compound	space group	case	method	relative weight of four-phonon (4ph) interactions in the overall scattering of heat-conducting phonons at 300 K from r2SCAN+U [%]	r2SCAN+U BTE phonon MFP at 50% thermal conductivity accumulation at 300 K [nm]
Cd1 O4 V2	I4₁/a	temperature: 300	r2SCAN+U	4	61.6